DFT results

Crystal, Symmetry, System, Theory, Remark, Result
fully strained Si0.5Ge0.5 epilayer on (001)-oriented silicon, -, Si atom (bonded to 4 Si at 2.34 to 2.35 Å; 2.6 Å from the defect's centre; 7.5 Å into the Si from the interface) at interstitial H (charge -1; 7.3 Å into the Si from the interface) in a stack, HSE06 ΔSCF, atoms' shifts narrowly missed their lab check; one small model of the interface; the frozen core made Si's shifts 12% too large in test molecules; includes this model's interface dipole, Si 2p CLS vs. the mean BE in the defect-free Si0.5Ge0.5 interior -0.51 eV
HfSiO4 (hafnium silicate), "I4_1/amd, tetragonal", "silicon–silicon complex (Si_Hf–Si_Hf), charge -2, atom: Si with 3 O at 1.70 to 1.77 Å and 1 Si at 2.36 Å, part of the defect", r²SCAN ΔSCF, such values missed their lab check; the frozen core may make Si's shifts 10 to 20% too large, "Si 2p core-level binding energy shift from the defect-free crystal -0.58 eV; Si 2p BE shift due to initial-state effects, relative to the perfect lattice -0.33 eV; final-state term of the Si 2p CLS (referenced to the defect-free bulk) -0.25 eV"
SiO2 on polar 4H-SiC surfaces, -, Si atom (bonded to 3 C at 1.87 to 1.98 Å; 1.9 Å from the defect's centre; 3.1 Å into the 4H-SiC from the interface at the Si face (0001) of 4H-SiC) at a C vacancy (charge 0; 1.3 Å into the 4H-SiC from the interface at the Si face (0001) of 4H-SiC) in a stack, PBEsol ΔSCF on HSE06 geometries, atoms' shifts narrowly missed their lab check; one small model of the interface; atoms move off their sites; the frozen core made Si's shifts 12% too large in test molecules, "Si 2p CLS vs. the mean BE inside defect-free 4H-SiC -0.47 eV; Si 2p initial-state shift with respect to the average binding energy in the interior of the 4H-SiC without the defect -0.13 eV; screening term in ΔEB(Si 2p), with the mean line inside the defect-free 4H-SiC taken as zero -0.34 eV"
SiO2 on Si0.75Ge0.25(110) biaxially strained to the Si lattice constant, -, "Si atom (bonded to 1 O at 1.64 Å, 1 N at 1.82 Å and 2 Si at 2.43 to 2.47 Å; bonded to the added N; 0.8 Å into the Si0.75Ge0.25 from the interface) at a Si dangling bond (backed by three Si, a centre of the Pb family) with N in place of the Si (charge 0; 1.2 Å into the Si0.75Ge0.25 from the interface) in a stack", HSE06 ΔSCF, atoms' shifts narrowly missed their lab check; one small model of the interface; the frozen core made Si's shifts 12% too large in test molecules, Si 2p CLS vs. the mean BE in the defect-free Si0.75Ge0.25 interior 1.89 eV